HSEsol gives monoclinic MoTa [C2/m] an atomic volume of 16.3 Å^3/atom. SevenNet-l3i5+D3(BJ) (machine-learned potential) gives YInN2 [C2/m] an atomic volume of 13.6 Å^3/atom.